Computed values

We ran r²SCAN on oxygen-deficient antipolar Pbca HfO₂ with cation fractions of 12.5% Y and 6.25% Ti compensated by vacancies at 3.12% of the oxygen positions (stress-free, Hf₂₆Y₄Ti₂O₆₂ SQS supercell, one configuration) (remark: not checked against measurements; the polar phase is strongly distorted) and found that its energy relative to the polar Pca21 phase is -10.2 meV per formula unit.
We ran PBEsol on antipolar orthorhombic (Pbca) ZrO2 with Se on 6.25% of the anion sites (fully relaxed Zr₃₂O₆₀Se₄ supercell) (remark: not checked against measurements) and found that its energy relative to the polar Pca21 phase is 0.8 meV per formula unit.
We ran PBEsol on t-phase Hf₀.₅Zr₀.₅O₂ (space group P42/nmc) with 3.12 cation% Mg and 6.25 cation% Ta (stress-free, Zr₁₅Hf₁₄Ta₂MgO₆₄ SQS supercell, one configuration) (remark: the same calculation in r2SCAN+rVV10 missed its lab check; the tetragonal cell is distorted, and is tetragonal only on average) and found that its energy relative to the polar Pca21 phase is 44.2 meV per formula unit.
When monoclinic (P21/c) HfO2 with C on 1.56% of the anion sites and compensating vacancies on 1.56% of the O sites (stress-free, Hf32CO62 cell) is calculated with r2SCAN+rVV10 (remark: not checked against measurements), the energy relative to the polar Pca21 phase is -56.6 meV per formula unit.
We ran HSE06 on r2SCAN+rVV10 geometries on monoclinic (P21/c) Hf0.25Zr0.75O2 with Sr on 6.25% of the cation sites and compensating vacancies on 3.12% of the O sites (stress-free, one quasi-random Zr23Hf7Sr2O62 cell) (remark: not checked against measurements) and found that its energy relative to the polar Pca21 phase is -39.8 meV per formula unit.
When monoclinic (P21/c) Hf0.5Zr0.5O2 with Mg on 6.25% of the cation sites and Ta on 12.5% of the cation sites (stress-free, one quasi-random Hf13Zr13Ta4Mg2O64 cell) is calculated with HSE06 on r2SCAN+rVV10 geometries (remark: not checked against measurements), the energy relative to the polar Pca21 phase is -77.0 meV per formula unit.
We ran LDA on monoclinic (P21/c) Hf0.5Zr0.5O2 with Tm on 18.8% of the cation sites and compensating vacancies on 4.69% of the O sites (stress-free, one quasi-random Hf13Zr13Tm6O61 cell) (remark: not checked against measurements; the polar phase is strongly distorted) and found that its energy relative to the polar Pca21 phase is -8.0 meV per formula unit.
When tetragonal (P42/nmc) ZrO2 with Mg on 6.25% of the cation sites and Mo on 6.25% of the cation sites (stress-free, one quasi-random Zr28Mg2Mo2O64 cell) is calculated with r²SCAN (remark: the same calculation in r2SCAN+rVV10 missed its lab check), the energy relative to the polar Pca21 phase is -1.1 meV per formula unit.
When the antipolar Pbca phase of ZrO₂ with Ca and W substituted on 3.12% and 3.12% of the cation sites, respectively (stress-free, Zr₃₀CaWO₆₄ SQS supercell, one configuration) is calculated with r²SCAN (remark: not checked against measurements), the energy relative to the polar Pca21 phase is -10.2 meV per formula unit.
When antipolar orthorhombic (Pbca) HfO2 with La on 3.12% of the cation sites and H on 1.56% of the anion sites (stress-free, one quasi-random Hf31LaO63H cell) is calculated with PBEsol (remark: not checked against measurements), the energy relative to the polar Pca21 phase is -13.3 meV per formula unit.
We ran r2SCAN+rVV10 on m-phase ZrO₂ (P21/c) containing yttrium at 6.25% and molybdenum at 3.12% of all cations (stress-free, Zr₂₉Y₂MoO₆₄ SQS supercell, one configuration) (remark: not checked against measurements) and found that its energy relative to the polar Pca21 phase is -26.3 meV per formula unit.
We ran r²SCAN on tetragonal (P42/nmc) ZrO₂:La,H with La at a cation-site fraction of 6.25% and H at an anion-site fraction of 3.12% (stress-free, Zr₃₀La₂O₆₂H₂ SQS supercell, one configuration) (remark: the same calculation in r2SCAN+rVV10 missed its lab check) and found that its energy relative to the polar Pca21 phase is 27.3 meV per formula unit.
We ran r²SCAN on Eu-substituted m-phase ZrO₂ (P21/c) with a Eu cation fraction of 6.25% and a compensating O-vacancy fraction of 1.56% (stress-free, Zr₃₀Eu₂O₆₃ SQS supercell, one configuration) (remark: not checked against measurements) and found that its energy relative to the polar Pca21 phase is -37.2 meV per formula unit.
We ran HSE06 on r2SCAN+rVV10 geometries on Ga-substituted m-phase Hf₀.₇₅Zr₀.₂₅O₂ (P21/c) with a Ga cation fraction of 12.5% and a compensating O-vacancy fraction of 3.12% (stress-free, Hf₂₁Zr₇Ga₄O₆₂ SQS supercell, one configuration) (remark: not checked against measurements) and found that its energy relative to the polar Pca21 phase is -42.5 meV per formula unit.
We ran r2SCAN+rVV10 on m-phase HfO₂ (P21/c) containing yttrium at 3.12% and phosphorus at 3.12% of all cations (stress-free, Hf₃₀YPO₆₄ SQS supercell, one configuration) (remark: not checked against measurements) and found that its energy relative to the polar Pca21 phase is -36.4 meV per formula unit.
When the antipolar Pbca phase of HfO₂ with Ga and V substituted on 9.38% and 9.38% of the cation sites, respectively (stress-free, Hf₂₆Ga₃V₃O₆₄ SQS supercell, one configuration) is calculated with LDA (remark: not checked against measurements), the energy relative to the polar Pca21 phase is 19.0 meV per formula unit.
When tetragonal (P42/nmc) ZrO2 with Ca on 6.25% of the cation sites and W on 6.25% of the cation sites (stress-free, one quasi-random Zr28Ca2W2O64 cell) is calculated with PBEsol (remark: the same calculation in r2SCAN+rVV10 missed its lab check), the energy relative to the polar Pca21 phase is -3.0 meV per formula unit.
When t-phase ZrO₂ (space group P42/nmc) with 6.25 cation% Sr and 6.25 cation% W (stress-free, Zr₂₈Sr₂W₂O₆₄ SQS supercell, one configuration) is calculated with r2SCAN+rVV10 (remark: this method missed its lab check), the energy relative to the polar Pca21 phase is -20.5 meV per formula unit.
When oxygen-deficient antipolar Pbca HfO₂ with cation fractions of 12.5% La and 6.25% Si compensated by vacancies at 3.12% of the oxygen positions (stress-free, Hf₂₆La₄Si₂O₆₂ SQS supercell, one configuration) is calculated with r²SCAN (remark: not checked against measurements), the energy relative to the polar Pca21 phase is -3.1 meV per formula unit.
When antipolar orthorhombic (Pbca) Hf0.5Zr0.5O2 with La on 12.5% of the cation sites and Mo on 6.25% of the cation sites (stress-free, one quasi-random Hf13Zr13La4Mo2O64 cell) is calculated with HSE06 on r2SCAN+rVV10 geometries (remark: not checked against measurements), the energy relative to the polar Pca21 phase is 14.7 meV per formula unit.
When (Gd, F)-codoped ZrO₂ in the antipolar Pbca structure (12.5% cation and 6.25% anion substitution, respectively) (stress-free, Zr₂₈Gd₄O₆₀F₄ SQS supercell, one configuration) is calculated with r2SCAN+rVV10 (remark: not checked against measurements), the energy relative to the polar Pca21 phase is -10.3 meV per formula unit.
We ran r²SCAN on monoclinic ZrO₂:(N,Cl) (P21/c, N on 1.56% and Cl on 1.56% of anion sites) (fully relaxed Zr₃₂O₆₂NCl supercell) (remark: not checked against measurements) and found that its energy relative to the polar Pca21 phase is -52.9 meV per formula unit.
We ran r2SCAN+rVV10 on (Ta, N)-codoped ZrO₂ in the antipolar Pbca structure (6.25% cation and 3.12% anion substitution, respectively) (stress-free, Zr₃₀Ta₂O₆₂N₂ SQS supercell, one configuration) (remark: not checked against measurements) and found that its energy relative to the polar Pca21 phase is -11.4 meV per formula unit.
When Sr-W co-doped Pbcn HfO₂ (6.25 cat.% Sr, 6.25 cat.% W) (stress-free, Hf₂₈Sr₂W₂O₆₄ SQS supercell, one configuration) is calculated with PBEsol (remark: not checked against measurements), the energy relative to the polar Pca21 phase is 32.7 meV per formula unit.